Relaxed structures from a DFT study of C2H4 adsorbed on hydroxylated bixbyite Y2O3(111), with 3.1 bridging OH per nm²

They can include metastable forms and reference structures, such as a clean host or a free molecule. Learned potentials proposed many of the starting structures, and made any amorphous part.

A slab (C2H16O78Y48), relaxed in r2SCAN+rVV10 with the first 49 atoms held:
144
Lattice="14.9658 0 0 -7.4829 12.9608 0 0 0 32" pbc="T T F"
H -1.825 3.313 5.002
H 5.525 9.718 5.001
H -3.696 12.884 5
H 0.259 6.599 5.153
H -1.896 9.438 5.152
H 1.629 9.884 5.155
O -1.912 3.443 5.949
O 5.454 9.578 5.948
O -3.539 12.895 5.947
O 0.044 6.606 6.089
O -1.782 9.615 6.089
O 1.737 9.692 6.09
O 3.625 6.319 6.573
O -3.821 6.657 6.573
O 0.195 12.936 6.573
O 10.947 0.073 6.771
O 9.253 3.142 6.771
O 2.075 3.438 6.77
O 5.58 3.372 6.772
O 7.615 6.438 6.772
O 9.425 9.44 6.77
Y -1.958 5.545 7.085
Y 3.656 8.487 7.086
Y -1.699 11.879 7.085
Y 3.739 2.058 7.239
Y 7.326 2.067 7.162
Y 11.31 2.204 7.24
Y 9.509 5.306 7.162
Y 5.612 5.577 7.162
Y 7.397 8.688 7.24
Y 1.765 5.472 7.426
Y -0.001 8.637 7.362
Y -3.624 8.691 7.426
Y 1.857 11.748 7.427
Y 0.221 2.395 7.503
Y -5.519 11.567 7.505
Y 5.295 11.95 7.504
O 1.839 0.818 7.775
O 13.335 1.179 7.775
O 7.274 10.954 7.776
O 5.481 0.798 8.087
O 11.531 4.343 8.086
O -0.264 4.528 8.118
O 5.435 7.81 8.087
O 3.69 10.464 8.118
O -3.429 10.92 8.118
O -1.657 7.545 8.301
O 1.773 7.75 8.301
O -0.12 10.617 8.302
O 7.569 2.316 9.307
O 5.697 5.242 9.308
O 9.168 5.392 9.305
O 11.027 1.927 9.477
O 3.638 2.443 9.479
O 7.776 8.581 9.476
O 2.041 5.158 9.645
O -4.04 8.609 9.644
O 1.994 12.153 9.641
O 0.229 2.148 9.735
O -5.733 11.681 9.738
O 5.507 12.082 9.734
Y 2.101 0.943 10.113
Y 13.094 1.344 10.112
Y 7.254 10.663 10.113
Y 5.613 1.343 10.188
Y 10.99 4.189 10.187
Y 5.833 7.421 10.189
Y 0.002 4.322 10.325
Y -3.736 10.786 10.334
Y 3.736 10.802 10.322
Y 7.478 4.317 10.359
Y 9.13 1.219 10.483
Y 3.968 4.442 10.488
Y 1.871 7.294 10.536
Y 9.34 7.293 10.479
Y -2.111 7.687 10.537
Y 0.229 10.942 10.53
O -0.23 6.488 10.913
O 1.978 9.519 10.906
O -1.741 9.907 10.909
O 4.025 0.018 11.014
O 12.929 3.472 11.012
O 5.49 9.46 11.01
O 7.186 0.07 11.183
O 11.309 6.186 11.182
O 3.938 6.704 11.191
O 5.78 3.23 11.394
O 9.271 3.391 11.39
O 7.382 6.329 11.389
O 13.183 0.868 12.351
O 1.642 1.106 12.351
O 7.62 10.982 12.35
O 0.268 4.128 12.535
O 3.772 11.136 12.531
O 9.536 0.832 12.582
O 3.429 4.287 12.587
O 9.466 7.838 12.57
O -4.026 10.644 12.556
O -1.865 7.804 12.848
O 0.216 10.674 12.831
O 1.63 7.469 12.858
Y -0.22 6.247 13.148
Y 2.179 9.662 13.142
Y -1.763 3.161 13.219
Y 5.624 9.855 13.216
Y -1.927 10.015 13.163
Y -3.864 12.896 13.22
Y 7.483 12.957 13.287
Y 3.646 6.432 13.425
Y -3.76 6.572 13.421
Y 0.088 12.92 13.413
Y 9.353 3.053 13.541
Y 5.444 3.331 13.544
Y 7.634 6.572 13.54
Y 11.32 0.15 13.568
Y 1.948 3.082 13.573
Y 9.176 9.714 13.574
O 7.346 2.197 13.923
O -2.072 5.202 13.886
O 9.378 5.26 13.919
O 5.7 5.499 13.925
O 4.007 8.573 13.877
O -1.939 12.157 13.882
O 3.807 1.966 14.098
O 11.352 2.315 14.098
O 7.274 8.671 14.093
O -0.05 2.032 14.564
O 5.742 11.902 14.564
O -5.698 11.979 14.565
O 1.878 5.218 14.705
O 2.021 11.987 14.714
O -4.021 8.624 14.758
H -0.284 2.043 15.496
H 0.313 8.338 15.533
H 5.851 11.694 15.495
H -5.583 12.181 15.497
H 1.799 5.335 15.656
H -3.908 8.623 15.711
H 2.008 11.886 15.669
H -1.47 7.912 15.788
C -0.695 8.671 15.773
H -0.179 10.703 16.028
C -0.952 9.945 16.054
H -1.949 10.287 16.313

A slab (C2H16O78Y48), relaxed in r2SCAN+rVV10 with the first 49 atoms held:
144
Lattice="14.9658 0 0 -7.4829 12.9608 0 0 0 32" pbc="T T F"
H -1.825 3.313 5.002
H 5.525 9.718 5.001
H -3.696 12.884 5
H 0.259 6.599 5.153
H -1.896 9.438 5.152
H 1.629 9.884 5.155
O -1.912 3.443 5.949
O 5.454 9.578 5.948
O -3.539 12.895 5.947
O 0.044 6.606 6.089
O -1.782 9.615 6.089
O 1.737 9.692 6.09
O 3.625 6.319 6.573
O -3.821 6.657 6.573
O 0.195 12.936 6.573
O 10.947 0.073 6.771
O 9.253 3.142 6.771
O 2.075 3.438 6.77
O 5.58 3.372 6.772
O 7.615 6.438 6.772
O 9.425 9.44 6.77
Y -1.958 5.545 7.085
Y 3.656 8.487 7.086
Y -1.699 11.879 7.085
Y 3.739 2.058 7.239
Y 7.326 2.067 7.162
Y 11.31 2.204 7.24
Y 9.509 5.306 7.162
Y 5.612 5.577 7.162
Y 7.397 8.688 7.24
Y 1.765 5.472 7.426
Y -0.001 8.637 7.362
Y -3.624 8.691 7.426
Y 1.857 11.748 7.427
Y 0.221 2.395 7.503
Y -5.519 11.567 7.505
Y 5.295 11.95 7.504
O 1.839 0.818 7.775
O 13.335 1.179 7.775
O 7.274 10.954 7.776
O 5.481 0.798 8.087
O 11.531 4.343 8.086
O -0.264 4.528 8.118
O 5.435 7.81 8.087
O 3.69 10.464 8.118
O -3.429 10.92 8.118
O -1.657 7.545 8.301
O 1.773 7.75 8.301
O -0.12 10.617 8.302
O 7.571 2.319 9.306
O 5.706 5.243 9.307
O 9.176 5.4 9.308
O 11.028 1.929 9.476
O 3.64 2.442 9.477
O 7.781 8.583 9.479
O 2.046 5.152 9.641
O -4.036 8.608 9.645
O 1.993 12.149 9.645
O 0.229 2.145 9.733
O -5.736 11.684 9.736
O 5.501 12.079 9.737
Y 2.102 0.944 10.112
Y 13.093 1.341 10.112
Y 7.25 10.664 10.114
Y 5.617 1.343 10.188
Y 10.995 4.192 10.188
Y 5.841 7.422 10.188
Y 0.006 4.319 10.322
Y -3.74 10.792 10.325
Y 3.728 10.796 10.334
Y 7.485 4.32 10.359
Y 9.131 1.219 10.48
Y 3.975 4.44 10.483
Y 1.88 7.287 10.531
Y 9.348 7.297 10.488
Y -2.101 7.687 10.535
Y 0.23 10.939 10.537
O -0.227 6.482 10.905
O 1.968 9.51 10.91
O -1.749 9.91 10.912
O 4.027 0.023 11.012
O 12.932 3.47 11.01
O 5.488 9.459 11.015
O 7.187 0.068 11.183
O 11.321 6.192 11.19
O 3.952 6.697 11.184
O 5.786 3.231 11.391
O 9.276 3.396 11.39
O 7.392 6.333 11.394
O 13.184 0.864 12.35
O 1.644 1.104 12.351
O 7.62 10.979 12.352
O 0.276 4.12 12.531
O -4.042 10.659 12.535
O 9.538 0.836 12.573
O 3.436 4.281 12.583
O 9.481 7.841 12.587
O 3.751 11.119 12.553
O 1.653 7.432 12.832
O 0.205 10.668 12.843
O -1.83 7.808 12.857
Y -0.205 6.238 13.141
Y -1.963 10.02 13.147
Y -1.759 3.156 13.216
Y 2.153 9.622 13.165
Y 5.616 9.852 13.221
Y -3.863 12.9 13.219
Y 7.481 12.956 13.288
Y 3.662 6.421 13.415
Y -3.735 6.58 13.425
Y 0.088 12.922 13.42
Y 9.359 3.057 13.541
Y 5.452 3.329 13.542
Y 7.646 6.574 13.544
Y 11.31 0.149 13.573
Y 1.953 3.077 13.568
Y 9.178 9.726 13.572
O 7.35 2.202 13.92
O -2.062 5.197 13.877
O 9.396 5.268 13.925
O 5.713 5.495 13.924
O 4.011 8.558 13.886
O -1.942 12.147 13.888
O 3.813 1.966 14.098
O 11.356 2.317 14.094
O 7.282 8.674 14.098
O -0.046 2.031 14.563
O 5.742 11.899 14.565
O -5.697 11.982 14.564
O 1.887 5.212 14.716
O -3.9 8.72 14.705
O 2 12.094 14.747
H -0.28 2.042 15.495
H -0.528 8.522 15.479
H 5.857 11.698 15.497
H -5.571 12.178 15.496
H 1.811 5.267 15.672
H -3.763 8.73 15.656
C 0.275 9.207 15.745
H 1.943 11.988 15.7
H 0.023 10.261 15.79
H 1.749 7.709 15.966
C 1.498 8.762 16.024
H 2.302 9.431 16.309

A slab (C2H16O78Y48), relaxed in r2SCAN+rVV10 with the first 49 atoms held:
144
Lattice="14.9658 0 0 -7.4829 12.9608 0 0 0 32" pbc="T T F"
H -1.825 3.313 5.002
H 5.525 9.718 5.001
H -3.696 12.884 5
H 0.259 6.599 5.153
H -1.896 9.438 5.152
H 1.629 9.884 5.155
O -1.912 3.443 5.949
O 5.454 9.578 5.948
O -3.539 12.895 5.947
O 0.044 6.606 6.089
O -1.782 9.615 6.089
O 1.737 9.692 6.09
O 3.625 6.319 6.573
O -3.821 6.657 6.573
O 0.195 12.936 6.573
O 10.947 0.073 6.771
O 9.253 3.142 6.771
O 2.075 3.438 6.77
O 5.58 3.372 6.772
O 7.615 6.438 6.772
O 9.425 9.44 6.77
Y -1.958 5.545 7.085
Y 3.656 8.487 7.086
Y -1.699 11.879 7.085
Y 3.739 2.058 7.239
Y 7.326 2.067 7.162
Y 11.31 2.204 7.24
Y 9.509 5.306 7.162
Y 5.612 5.577 7.162
Y 7.397 8.688 7.24
Y 1.765 5.472 7.426
Y -0.001 8.637 7.362
Y -3.624 8.691 7.426
Y 1.857 11.748 7.427
Y 0.221 2.395 7.503
Y -5.519 11.567 7.505
Y 5.295 11.95 7.504
O 1.839 0.818 7.775
O 13.335 1.179 7.775
O 7.274 10.954 7.776
O 5.481 0.798 8.087
O 11.531 4.343 8.086
O -0.264 4.528 8.118
O 5.435 7.81 8.087
O 3.69 10.464 8.118
O -3.429 10.92 8.118
O -1.657 7.545 8.301
O 1.773 7.75 8.301
O -0.12 10.617 8.302
O 7.571 2.319 9.305
O 5.705 5.243 9.307
O 9.176 5.4 9.308
O 11.028 1.929 9.476
O 3.64 2.443 9.477
O 7.78 8.583 9.479
O 2.046 5.152 9.641
O -4.037 8.608 9.645
O 1.993 12.149 9.644
O 0.229 2.145 9.733
O -5.736 11.684 9.736
O 5.5 12.079 9.737
Y 2.101 0.945 10.112
Y 13.092 1.341 10.112
Y 7.25 10.664 10.114
Y 5.617 1.344 10.187
Y 10.995 4.192 10.188
Y 5.841 7.422 10.188
Y 0.005 4.318 10.322
Y -3.74 10.792 10.325
Y 3.727 10.796 10.334
Y 7.484 4.32 10.359
Y 9.13 1.219 10.48
Y 3.975 4.44 10.483
Y 1.879 7.287 10.531
Y 9.347 7.297 10.488
Y -2.101 7.688 10.535
Y 0.229 10.94 10.537
O -0.228 6.482 10.905
O 1.967 9.51 10.911
O -1.75 9.91 10.911
O 4.027 0.023 11.012
O 12.932 3.47 11.01
O 5.487 9.459 11.015
O 7.186 0.069 11.182
O 11.32 6.192 11.19
O 3.951 6.697 11.183
O 5.786 3.231 11.391
O 9.275 3.397 11.39
O 7.391 6.334 11.394
O 13.183 0.864 12.35
O 1.643 1.104 12.351
O 7.62 10.979 12.352
O 0.275 4.121 12.531
O -4.043 10.66 12.535
O 9.537 0.837 12.573
O 3.435 4.282 12.583
O 9.481 7.841 12.588
O 3.749 11.12 12.553
O 1.652 7.431 12.832
O 0.205 10.67 12.842
O -1.831 7.808 12.856
Y -0.206 6.238 13.14
Y -1.964 10.021 13.147
Y -1.76 3.156 13.216
Y 2.151 9.622 13.166
Y 5.615 9.852 13.221
Y -3.863 12.901 13.219
Y 7.48 12.956 13.287
Y 3.661 6.421 13.415
Y -3.736 6.58 13.424
Y 0.088 12.923 13.419
Y 9.359 3.057 13.541
Y 5.451 3.329 13.542
Y 7.646 6.574 13.544
Y 11.309 0.149 13.573
Y 1.953 3.077 13.568
Y 9.178 9.727 13.572
O 7.35 2.202 13.92
O -2.062 5.198 13.877
O 9.396 5.269 13.925
O 5.713 5.495 13.923
O 4.01 8.559 13.887
O -1.943 12.147 13.888
O 3.813 1.966 14.098
O 11.355 2.317 14.095
O 7.282 8.674 14.098
O -0.046 2.031 14.563
O 5.741 11.9 14.564
O -5.698 11.982 14.564
O 1.889 5.211 14.717
O -3.898 8.721 14.704
O 1.999 12.094 14.746
H -0.587 8.549 15.449
H -0.281 2.041 15.495
H 5.856 11.698 15.497
H -5.571 12.179 15.496
H 1.816 5.264 15.673
H -3.761 8.732 15.655
C 0.224 9.219 15.733
H 1.943 11.992 15.7
H -0.014 10.276 15.795
H 1.671 7.695 15.94
C 1.437 8.751 16.014
H 2.248 9.403 16.32

A slab (C2H16O78Y48), relaxed in r2SCAN+rVV10 with the first 49 atoms held:
144
Lattice="14.9658 0 0 -7.4829 12.9608 0 0 0 32" pbc="T T F"
H -1.825 3.313 5.002
H 5.525 9.718 5.001
H -3.696 12.884 5
H 0.259 6.599 5.153
H -1.896 9.438 5.152
H 1.629 9.884 5.155
O -1.912 3.443 5.949
O 5.454 9.578 5.948
O -3.539 12.895 5.947
O 0.044 6.606 6.089
O -1.782 9.615 6.089
O 1.737 9.692 6.09
O 3.625 6.319 6.573
O -3.821 6.657 6.573
O 0.195 12.936 6.573
O 10.947 0.073 6.771
O 9.253 3.142 6.771
O 2.075 3.438 6.77
O 5.58 3.372 6.772
O 7.615 6.438 6.772
O 9.425 9.44 6.77
Y -1.958 5.545 7.085
Y 3.656 8.487 7.086
Y -1.699 11.879 7.085
Y 3.739 2.058 7.239
Y 7.326 2.067 7.162
Y 11.31 2.204 7.24
Y 9.509 5.306 7.162
Y 5.612 5.577 7.162
Y 7.397 8.688 7.24
Y 1.765 5.472 7.426
Y -0.001 8.637 7.362
Y -3.624 8.691 7.426
Y 1.857 11.748 7.427
Y 0.221 2.395 7.503
Y -5.519 11.567 7.505
Y 5.295 11.95 7.504
O 1.839 0.818 7.775
O 13.335 1.179 7.775
O 7.274 10.954 7.776
O 5.481 0.798 8.087
O 11.531 4.343 8.086
O -0.264 4.528 8.118
O 5.435 7.81 8.087
O 3.69 10.464 8.118
O -3.429 10.92 8.118
O -1.657 7.545 8.301
O 1.773 7.75 8.301
O -0.12 10.617 8.302
O 7.573 2.312 9.31
O 5.704 5.243 9.308
O 9.173 5.394 9.309
O 11.024 1.925 9.48
O 3.639 2.443 9.476
O 7.781 8.581 9.477
O 2.044 5.157 9.641
O -4.037 8.606 9.643
O 1.992 12.15 9.646
O 0.23 2.148 9.732
O -5.736 11.684 9.734
O 5.505 12.08 9.733
Y 2.101 0.945 10.111
Y 13.094 1.342 10.108
Y 7.253 10.662 10.112
Y 5.617 1.341 10.188
Y 10.987 4.185 10.192
Y 5.839 7.419 10.188
Y 0.005 4.321 10.321
Y -3.741 10.791 10.323
Y 3.735 10.8 10.323
Y 7.485 4.314 10.366
Y 9.129 1.218 10.498
Y 3.972 4.441 10.483
Y 1.876 7.29 10.534
Y 9.346 7.294 10.485
Y -2.103 7.684 10.534
Y 0.226 10.934 10.536
O -0.225 6.485 10.91
O 1.975 9.517 10.909
O -1.752 9.906 10.911
O 4.026 0.022 11.01
O 12.932 3.47 11.004
O 5.492 9.458 11.009
O 7.185 0.056 11.188
O 11.319 6.188 11.187
O 3.943 6.702 11.188
O 5.778 3.231 11.385
O 9.271 3.391 11.406
O 7.389 6.332 11.392
O 13.188 0.86 12.343
O 1.642 1.105 12.349
O 7.622 10.977 12.35
O 0.273 4.122 12.529
O -4.049 10.658 12.53
O 3.774 11.128 12.531
O 9.531 0.825 12.597
O 3.431 4.285 12.582
O 9.48 7.84 12.582
O 1.639 7.46 12.855
O -1.836 7.801 12.855
O 0.198 10.64 12.859
Y -0.207 6.237 13.148
Y 2.179 9.652 13.142
Y -1.975 10.012 13.148
Y -1.757 3.154 13.207
Y 5.627 9.851 13.215
Y -3.867 12.901 13.216
Y 7.484 12.955 13.285
Y 3.653 6.428 13.423
Y -3.739 6.577 13.419
Y 0.08 12.903 13.423
Y 5.441 3.328 13.535
Y 7.642 6.572 13.54
Y 11.322 0.143 13.567
Y 9.345 3.046 13.583
Y 1.949 3.08 13.571
Y 9.178 9.724 13.572
O 7.321 2.178 13.894
O -2.068 5.191 13.883
O 9.394 5.271 13.922
O 5.709 5.496 13.926
O 4.013 8.568 13.876
O -1.952 12.14 13.88
O 3.805 1.966 14.099
O 11.369 2.307 14.087
O 7.284 8.671 14.098
O -0.048 2.029 14.56
O 5.746 11.898 14.562
O -5.698 11.981 14.563
O 1.881 5.211 14.7
O -3.908 8.717 14.7
O 2.026 12.004 14.717
H -0.283 2.039 15.492
H 5.853 11.691 15.494
H -5.572 12.179 15.494
H 1.796 5.337 15.648
H -3.752 8.732 15.647
H 1.962 11.819 15.658
H 9.536 1.496 16.248
H 10.729 3.639 16.259
C 9.05 2.408 16.585
C 9.702 3.567 16.6
H 8.014 2.322 16.89
H 9.22 4.483 16.922
